First-principles data

With DFT (r2SCAN), we obtain for InGa4AlN6 (space group P3m1) a static dielectric constant κ of 10.2. Calculations on CoCrF6 (space group R-3) with DFT (PBEsol) (remark: not the ground state) yield a magnetization M of 0.72 μB per atom. With hybrid DFT (HSE06), we obtain for Mg4Zn3HgAs4 (space group P1) a CBM effective mass of 0.20 m0. Calculations on TiPdGe (space group Pnma) with PET-OMAD-S (machine-learned potential) yield a K0 of 157 GPa. Calculations on KNaIn2I4 (space group P2/m) with DFT-LDA yield a volume of 37.1 A^3/atom. Calculations on Co2B (space group I4/mcm) with r2SCAN+rVV10 yield an E_f of -0.21 eV atom⁻¹. Calculations on cesium tellurium iodide (Cs2TeI6) (space group Fm-3m) with r2SCAN50 yield a volume of 45.1 A^3/atom. With optB86b-vdW, we obtain for MgBiSbF8 (space group Cm) a volume of 14.1 A^3/atom. Calculations on HfPtPdZn (space group I-4m2) with optB88-vdW yield a DOS within ~0.2 eV of EF of 0.388 states/eV per atom and a mean carrier speed at the Fermi energy of 3.047 10⁵ m/s. With DFT (PBEsol), we obtain for cesium hexafluoroosmate(V) (CsOsF6) (space group R-3m) a G_VRH of 5.61 GPa, an E_VRH of 14.73 GPa, an elastic stiffness c11 of 24.72 GPa, an elastic stiffness c12 of 10.07 GPa, an elastic stiffness c13 of 5.73 GPa and an elastic stiffness c33 of 25.92 GPa. Calculations on ZrSn3O8 (space group I-42m) with HSE06+BSE (remark: doubtful: differences from other cells or methods may come from unequal k-meshes, smearings or other settings) yield a refractive index n at 589 nm with electron-hole interaction of 2.253. Calculations on MgIn2SnO6 (space group R3) with DFT (PBEsol) yield a calculated bandgap energy of 1.79 eV. With DFT (r2SCAN), we obtain for stannite Cu2CdGeTe4 (+1.6% [001] uniaxial strain, lateral dimensions fixed) a lowest zone-center optical phonon frequency (negative if imaginary) of 45.79 cm^-1. Calculations on Cu2CdSiSe4 (space group Pmn21) (+3% uniaxial strain along [010], other dimensions held) with hybrid DFT (HSE06) yield a calculated minimum direct band gap of 1.512 eV, an E(ε) − E(0) of 5.512 meV atom⁻¹ and a uniaxial stress (tension positive) of 2.522 GPa. Calculations on Ca6S5Se (space group C2/m) with hybrid DFT (HSE06) yield a calculated bandgap energy of 3.33 eV. With DFT (PBEsol), we obtain for La3CaMg2 (space group P4/mmm) a calculated bandgap energy of 0.00 eV.